First-principles data

We ran DFT (PBEsol) on orthorhombic calcium platinum hydride (CaPtH₄) (Immm) and found that its formation enthalpy is -0.52 eV/atom.
We ran DFT (PBEsol) on a neutral lanthanum interstitial (Laᵢ) in rhombohedral La₈P₃NTe₄ (R3̄m) (32-atom cell, from the pure elements) and found that its formation energy E_f is 2.85 eV.